First-principles data

When tetragonal AgZn2InTe4 (I-42m, #121) is calculated with Boltzmann equation in r²SCAN, the share of the lattice thermal conductivity that is tunnelling between modes at 300 K by the Boltzmann equation in r2SCAN is 2.27 %, the ratio of the best direction's lattice thermal conductivity to the worst's at 300 K by the Boltzmann equation in r2SCAN is 1.07, the lattice thermal conductivity in its worst direction at 300 K by the Boltzmann equation in r2SCAN is 3.61 W/(m K), the mean width of the phonons, as a share of their frequency, at 300 K by the Boltzmann equation in r2SCAN is 1.67 %, the mean lattice thermal conductivity at 300 K by the Boltzmann equation in r2SCAN is 3.77 W/(m K) and the mean lattice thermal conductivity in r2SCAN at 300 K in grains of 50 nm is 1.5 W/(m K).